## Te diffusion along the Σ5(210)[001] STGB in fcc Ag
PBEsol results
remark: the same calculation in r2SCAN missed its lab check
migration barrier of the pair of substitutional Te and a vacancy on Ag sites (along [1-20]): 0.69 eV
migration barrier of the Te interstitial or interstitialcy (along [001]): 0.77 eV
migration barrier of the Te interstitial or interstitialcy (along [1-20]): 0.75 eV